ruthenium (0001) surface with an ordered (2×2) oxygen adlayer in hcp hollows at 1/4 monolayer coverage, reaction H2 → H* + H* (on the surface's metal atoms), A = 1.01 nm² per cell / optB88-vdW//r²SCAN+rVV10 (remark: r2SCAN+rVV10 missed its lab check on barriers) / transition-state energy relative to the adsorbed state 0.14 eV / TS energy relative to separated reactants -0.32 eV
hydroxylated m-HfO₂(-111) with 2.3 terminal and 2.3 bridging OH groups per nm², band of the Hf-O stretch of O bonded to Hf and Si (mixed with the skeletal bend at Si bonded to three C and O; one mode per cell) at the reacting site after the step O-H* + SiMe3Cl → O-SiMe3* + HCl, in-plane cell area of 1.3 nm² / r²SCAN+rVV10 (remark: the product may have lower forms) / mean bond distance of the stretching bonds 2.005 angstrom / Cartesian spring constant between the bonded atoms along the internuclear axis 12.3 eV/Å²
otherwise H-passivated Si(110) surface, reaction B(CH3)3(g) → B(CH3)2* + CH3* (dissociative adsorption) at two bonded surface atoms (bare Si and bare Si), A = 1.25 nm² per surface cell / r²SCAN+rVV10 / ΔZPE‡ (transition state minus adsorbed state) -0.04 eV / ZPE contribution to the saddle-point energy relative to the separated reactants -0.04 eV / ZPE shift of the initial-state adsorption energy (before reaction) 0.00 eV / zero-point vibrational contribution to the energy of reaction, with the separated reactants as the zero of energy and the product as the final state 0.02 eV
gas-phase abstraction Rh(EtCp)(chd) + H → Rh(cyclo[C(CHCH3)CHCHCHCH])(chd) + H2, chd: 1,3-cyclohexadiene / transition-state theory with Eckart tunneling on ωB97M-V//ωB97X-D3(BJ) (remark: not checked against measurements) / log₁₀ of the second-order rate constant (cm³ molecule⁻¹ s⁻¹) in the infinite-pressure limit at 100 °C -13.0 / log₁₀ of the second-order rate constant (cm³ molecule⁻¹ s⁻¹) in the infinite-pressure limit at 200 °C -12.5 / log₁₀ of the second-order rate constant (cm³ molecule⁻¹ s⁻¹) in the infinite-pressure limit at 300 °C -12.1 / log₁₀ of the second-order rate constant (cm³ molecule⁻¹ s⁻¹) in the infinite-pressure limit at 400 °C -11.8
clean RuAl(110) slab, O atom (bonded to C and Al, and to Al of the surface) of intact adsorbed AlMe2(OiPr), surface coverage 1.00 nm⁻² / r²SCAN on r²SCAN+rVV10 geometries (remark: at best metastable, as a reacted form is lower) / Bader atomic charge q(O) in the electronic ground state -1.47 e / final-state partial charge on O from Bader analysis, including the charge of the core hole -0.88 e / core-hole-induced increase in the adsorbate's Bader electron count (overestimates CT) 0.43
(La, Al) co-substituted perovskite CaTiO₃ (4 La on Ca sites and 4 Al on Ti sites per 8 formula units), SG P1, 1 SQS cell, unstressed, pc axes a ≤ b ≤ c / DFT-PBEsol (remark: not checked against measurements; the perovskite cell's tilts and polarity may come from its cation order) / mean interoctahedral B–X–B bond angle 161.2 ° / greatest deviation of any interaxial angle from 90° 0.1 °
cubic NiAl (space group Pm-3m, #221), freestanding (111) thin film (t = 0.74 nm), thickness 9 atomic layers, two Al-terminated surfaces, T = 300 K, I ∥ [1-21] / PBEsol on rescaled r²SCAN geometries (remark: not checked against measurements) / G_ball/W 9.52 G₀/nm / area-normalized ballistic conductance 0.992 ×10¹⁵ S/m² / Sharvin conductance per unit area relative to the bulk value 0.945 / σ/σ_bulk (same constant τ) 0.718
monoclinic ZrO₂(-111), hydroxylated (4.5 bridging OH per nm²), reaction MoCl5 → MoCl4* + Cl* at a full inhibitor layer of acetylacetone (enol) (bound by Hacac + OH* → C5H7O2* + H2O; 3.0 per nm²), A = 1.33 nm² per cell / rev-vdW-DF2//r²SCAN+rVV10 (remark: not checked against measurements) / ΔE, separated reactants → adsorbed products 0.48 eV
gas-phase dissociation Cu(acac)(N2) → Cu(acac) + N2, acac: acetylacetonato / r²SCAN-D4//ωB97X-D3(BJ) (remark: not checked against measurements) / bond strength (BDE, 0 K) 1.16 eV
the asymmetric 22.6° grain boundary (13 -11 3)/(7 13 -9) (Σ13) in fcc Cu / r²SCAN + Landauer transport (remark: this method missed its lab check; a form of nearly equal energy has another resistance) / resistance-area product 0.184 fΩ m² / mean electron reflection probability for incidence from the (13 -11 3) grain 19.1 % / mean electron reflection probability for incidence from the (7 13 -9) grain 15.7 % / ballistic Landauer conductance per unit area 0.9440 ×10¹⁵ S/m²
2H-MoSe2 (P63/mmc) with Re on 3.12% of the Mo sites (5.0×10²⁰ cm⁻³), bulk layered crystal, periodic array of neutral dopants, at the undoped r2SCAN+rVV10 lattice, site symmetry -6m2 / r²SCAN+rVV10 (remark: not checked against measurements) / interatomic distance from Re averaged over its first nearest neighbors (1NN) 2.511 angstrom / displacement Δr of Re relative to the host lattice site 0.00 angstrom / average first-shell distance around the replaced atom in the undoped lattice 2.530 angstrom
beta-Ga₂O₃, Ga-site Mg, charge +1, spin 1, on the Ga site with 6 O at a mean 2.00 Å, about C1 symmetry, nucleus: Ga with 4 O at 1.81 to 1.92 Å, 1.92 Å from the atom with the most spin / PBEsol on HSE06 geometries (remark: the isotropic part lacks core polarization) / A_iso(⁶⁹Ga) -33.6 MHz / dipolar hyperfine coupling T(⁶⁹Ga) (A∥ = A_iso + 2T) 0.80 MHz
the reaction Cu(hfac)(vtms)(g) + 7/3 [AlH(CH3)2]3(g) → CuAl2(s) + Al(hfac)(CH3)2(g) + 4 Al(CH3)3(g) + vtms(g) + 7/2 H2(g), hfac: hexafluoroacetylacetonate, vtms: vinyltrimethylsilane, SiC5H12 / r²SCAN+rVV10//rev-vdW-DF2 (remark: this method missed its lab check, putting depositions too far uphill) / ΔE_elec of reaction 0.73 eV / ΔG_rxn (200 °C, each gas at 1 bar) -3.76 eV / ΔG_rxn (300 °C, each gas at 1 bar) -4.61 eV / ΔG_rxn (400 °C, each gas at 1 bar) -5.46 eV
monoclinic InGaZnO₄ (space group P2/m, #10), H in an interstitial position next to a vacancy on the Zn sublattice, cation-ordered structure, total magnetic moment 1 μB for q = +2 and 0 μB for q = +1 / DD-r²SCAN (remark: such values missed their lab check) / classical (Franck-Condon) emission energy for radiative electron capture at charge +2 1.82 eV / vertical optical ionization energy, hole to the valence band, initial charge state +2 2.27 eV
gaseous cyclopentanone / CCSD(T)//ωB97X-D3(BJ) / IE_v 9.42 eV / adiabatic ionization energy 9.25 eV
polar orthorhombic (Pca21) HfO2 with Sm on 12.5% of the cation sites and compensating vacancies on 3.12% of the O sites, stress-free, one quasi-random Hf28Sm4O62 cell, uniform polarization reversal with oxygen crossing the cation planes, through Pbcm / r²SCAN+rVV10 / average displacement of the anions with respect to the cations 0.754 angstrom / Z* of an anion averaged over its travel -2.02 e
elementary step SiBr₂* → SiBr* + Br* on the Si termination of C54-TiSi₂(111) at 17.6 nm⁻² Si precoverage, in-plane cell area 1.36 nm² / rev-vdW-DF2 (remark: not checked against measurements; the surface itself rearranges; the layer rearranges into a lower form than its reference; the layer has a lower arrangement that the search missed; the search may have missed a lower arrangement of the layer) / reaction energy with each species adsorbed separately -0.40 eV
hexagonal SiC (space group P6₃mc, #186), 4H structure, (0001)[1-100] shear strain applied, other strain components free to relax / DFT-r2SCAN / small-strain shear modulus 173 GPa
methylated a-SiO₂ representing SiOCH, with surface densities of 2.8 nm⁻² for Si-CH₃ and 1.4 nm⁻² for OH, reaction EtSH → SEt* + H* (by S-H scission, opening one of the surface's Si-O bonds; EtSH = ethanethiol), 10 Pa gas pressure, 1.45 nm² cell / transition-state theory on optB88-vdW//r²SCAN+rVV10 (remark: r2SCAN+rVV10 missed its lab check on sticking probabilities; one patch of a glass that a learned potential made; the slab may have a lower form) / k_B T² d ln k/dT for the reaction from the adsorbed state at 250 °C 1.51 eV / decadic logarithm of the rate coefficient in s⁻¹ for reaction out of the adsorbed state at 250 °C -3.4 / log k_b (base 10, backward reaction, s⁻¹) at 250 °C 3.2 / log10(r_fwd / s⁻¹) per site at 250 °C, reverse reaction neglected -8.6
gaseous SOBr, name: bromooxosulfur / ωB97X-D3(BJ) / zero-point energy correction 0.119 eV
hexagonal BN, B-site Si, at the measured lattice, charge +1, atom: N with 2 B at 1.44 Å and 1 Si at 1.66 Å, 1.7 Å from the defect / HSE06 ΔSCF on r²SCAN geometries (remark: such values missed their lab check) / N 1s BE shift vs. pristine crystal 0.86 eV
amorphous phase of Ru₈₀Si₂₀, melted and then quenched / DFT-PBEsol (remark: a learned potential made the glass) / typical nearest-neighbour Si–Si separation 3.37 angstrom / typical distance from Si to its nearest Ru neighbor 2.36 angstrom / typical nearest-neighbour Ru–Ru separation 2.53 angstrom
(0001) face of beta-Si₃N₄ carrying 6.0 silicon-hydrogen bonds and 6.0 NH groups per square nanometre, aniline adsorbed, A = 1.50 nm² per cell / transition-state theory on rev-vdW-DF2//r²SCAN+rVV10 (remark: not checked against measurements) / k_B T² d ln k_des/dT for molecular desorption at 250 °C 0.48 eV / log10 of the molecular desorption rate constant in s⁻¹ at 150 °C 11.1 / log10 of the molecular desorption rate constant in s⁻¹ at 250 °C 12.3 / log10 of the molecular desorption rate constant in s⁻¹ at 350 °C 13.0
gas-phase dissociation Ir(NMe2) → Ir + NMe2 / ωB97M-V//ωB97X-D3(BJ) (remark: not checked against measurements) / bond strength (BDE, 0 K) 2.74 eV